First-principles data

Formula	Case	Theory	Remark	d_min(W–W) [Å]	d_max(W–W) [Å]	d(W–O_ads) [Å]
clean W(110)	surface W atom (bonded to 10 W, and to O of the adsorbate; 0.2 Å above the adsorbate-free surface's top heavy atom) beside reacted WOCl4 (split into ClOW (on W) and 3 × Cl (on W)), coverage 0.88 per nm²	r2SCAN+rVV10	other products may be lower	2.69	3.28	1.97